1. Ca2Cd15Al2Si6O32 [P-1]: r²SCAN volume per atom 13.8 Å3/atom
2. Al(NH3)PO4 [P3]: r²SCAN+D4 bulk modulus 29 GPa